Computed values

* POF (P21): r²SCAN+rVV10 shifted to the HSE06 gap refractive index n (λ → ∞) 1.66, ε_∞ 2.74, index of refraction at 589 nm 1.68, Δn (long-wavelength limit) 0.133, birefringence at 589 nm 0.152, Abbe number 34
* Sr-Ca-Al-Sn compound SrCa₄Al₅Sn (P6̄m2): r2SCAN meta-GGA computed E_g (with SOC) 0.00 eV
* C₆H₆BClO₂ (P2₁/c): r²SCAN+rVV10 absolute value of the nuclear quadrupole coupling constant of chlorine 68.3 MHz, highest NQR transition frequency for Cl 34.3 MHz
* NpO2(SeO3) (P21/m): r²SCAN+rVV10 effective mass of electrons at an angle of 21° to the normal of the (100) plane 39 m_0
* Y2PI2 (P-3m1): r²SCAN+rVV10 DOS(E_F) (with SOC) 0.28 per eV per atom
* NpH₂Br₆ (Pnnm): r²SCAN+rVV10 computed direct band gap 1.55 eV, computed E_g (with SOC) 1.40 eV
* K₂AgNpCl₈ (potassium silver neptunium chloride) (P2/m): r²SCAN+rVV10 shifted to the HSE06 gap refractive index n (λ → ∞) 1.91, ε_∞ 3.65, index of refraction at 589 nm 1.70, Δn (long-wavelength limit) 0.349, birefringence at 589 nm 0.771, direct-transition absorption onset at α = 1 × 10⁴ cm⁻¹ 1.53 eV
* K₂TlRhF₆ (potassium thallium rhodium fluoride) (Fm3̄m): r²SCAN with spin–orbit coupling SO split-off energy 0.24 eV, spin-orbit-induced spin splitting in the valence band 0.00 meV, valence-band linear Rashba/Dresselhaus spin-splitting coefficient 0.00 eV Å, conduction-band spin splitting 0.00 meV, linear spin-splitting coefficient of the conduction band 0.00 eV Å
* Ti₂Co₃Si₂ (titanium cobalt silicide) (R3m): r2SCAN meta-GGA shear modulus μ 99.9 GPa, Young's modulus E 257 GPa, Poisson's ratio ν 0.29, density ρ 6.22 g cm⁻³, inverse volume compressibility 199 GPa, A^U 0.20
* Cu-Zn compound CuZn₄ (I4/m): r2SCAN meta-GGA Fermi-level density of states 0.26 per eV per atom
* Sc-Rh-Ga compound Sc₃Rh₂Ga₄ (C2/m): r2SCAN meta-GGA elastic stiffness C44 44.2 GPa, elastic stiffness C55 69.0 GPa, elastic stiffness C66 55.0 GPa, elastic stiffness C15 -22.4 GPa, elastic stiffness C25 -30.5 GPa, elastic stiffness C35 -9.1 GPa
* La-Pd-Zn compound LaPdZn₄ (Pmma): r2SCAN meta-GGA La 5d orbital occupancy per atom 2.8, centroid of the occupied La 5d PDOS (E_F = 0) -2.04 eV, La 4f orbital occupancy per atom 0.2, centroid of the occupied La 4f PDOS (E_F = 0) -1.57 eV, Pd 4d orbital occupancy per atom 9.5, centroid of the occupied Pd 4d PDOS (E_F = 0) -3.71 eV
* Mg-Hf-Pd compound Mg₃HfPd₄ (I4/mmm): r2SCAN meta-GGA mean Bader effective charge Q_B of Mg 1.58 e, mean Bader effective charge Q_B of Hf 1.71 e, mean Bader effective charge Q_B of Pd -1.62 e
* CeEuP₂ (cerium europium phosphide) (R3̄m): r²SCAN+rVV10 Fermi-level density of states 1.73 per eV per atom
* Sc-Ru-Pt compound Sc₂RuPt (P4/mmm): r2SCAN meta-GGA absolute value of the nuclear quadrupole coupling constant of ruthenium 28.4 MHz, highest NQR transition frequency for Ru 8.52 MHz
* La-Sc-Au-Ga compound LaScAu₂Ga₂ (P3̄m1): r2SCAN meta-GGA absolute value of the nuclear quadrupole coupling constant of scandium 8.33 MHz, highest NQR transition frequency for Sc 1.79 MHz, principal EFG component V_zz at the Ga site 8.33 ×10²¹ V/m², asymmetry parameter of the electric field gradient at Ga 0.00, absolute value of the nuclear quadrupole coupling constant of gallium 34.4 MHz, highest NQR transition frequency for Ga 17.2 MHz